NdOs<sub>2</sub>P<sub>2</sub> (space group I4/mmm)
functional: DFT (r2SCAN)
formation energy per atom: -0.83 eV per atom

potassium hexafluoroniobate(V) (KNbF<sub>6</sub>) (space group Fm-3m)
functional: hybrid DFT (HSE06)
calculated energy band gap: 7.75 eV

Sc5NiSi4 (space group Cmcm)
functional: DFT (PBE)
calculated density: 3.64 g/cc
decomposition energy ΔE<sub>d</sub> (compound minus competing phases): 61 meV per atom
cohesive energy of the solid: 5.13 eV per atom
density of states at the Fermi level: 0.86 per eV per atom

LuCoTe (space group F-43m)
functional: hybrid DFT (HSE06)
calculated direct gap E<sub>g</sub>^dir: 1.37 eV

CsSbB<sub>2</sub>O<sub>6</sub> (space group Cc)
functional: r2SCAN+rVV10
formation energy per atom: -2.24 eV per atom

Y<sub>3</sub>AlC<sub>3</sub> (space group Pmma)
functional: r2SCAN+D3
magnetic moment per atom: 0.00 μ_B/atom

NaCrTiO4 (space group P2/c)
functional: DFT (r2SCAN)
calculated density: 3.74 g/cc
decomposition energy ΔE<sub>d</sub> (compound minus competing phases): 22 meV per atom
cohesive energy of the solid: 5.67 eV per atom

K<sub>3</sub>O(NO<sub>2</sub>) (space group I4cm)
functional: DFT (PBE)
calculated direct gap E<sub>g</sub>^dir: 0.34 eV